[r²SCAN] manganese mononitride (MnN) in F-43m, #216, (100) surface, N termination above Mn: work function = 6.3 eV
[DD-RSH-CAM] Hf7TiO16 (hafnium titanium oxide) in P1, #1, V_O defect, site 1a at 0.36 0.12 0.3 (remark: further charges may be stable): transition level above valence band (+2/+1) = 4.26 eV, transition level below conduction band (+2/+1) = 1.67 eV, transition level above valence band (+1/0) = 4.39 eV, transition level below conduction band (+1/0) = 1.54 eV
[r²SCAN+rVV10] ThP2O6F2 in P-3m1: calculated least direct gap with spin-orbit coupling = 5.74 eV
[r²SCAN+rVV10 with HSE06 band edges] InGa3As4 in P-43m, Tb on In's site, in the growth that favours it most: formation energy with Fermi level in mid gap = 2.40 eV
[r²SCAN] (101)-oriented K2NiF4-type RuBa2O4 surface, O termination above Ba: work function = 3.2 eV
[HSE] AlAs, S migration by the interstitial mechanism, zinc-blende, charge -2 (remark: r2SCAN's value in the smaller cell, where this and the later corrections are taken, differs from the larger cell's by 0.24 eV): migration barrier (in all three dimensions) = 1.43 eV
[HSE] BaAgP0.267Bi0.733 in P63/mmc, #194, chemically disordered alloy: calculated band gap = 0.3 eV
[HSE] Sr2CuO2Br in R-3m, Ce on Sr's site: transition level above valence band (+2/+1) = 0.40 eV, transition level below conduction band (+2/+1) = 3.78 eV, transition level above valence band (+1/0) = 3.42 eV, transition level below conduction band (+1/0) = 0.76 eV